Computed values

At the r2SCAN+SOC level, a (112̄0)-oriented surface of BaPdGe₂ (space group R3̄m) (film 12.8 angstroms in thickness) shows an electronic density of states near the Fermi level (within about 0.2 eV) of 0.426 states/eV per atom.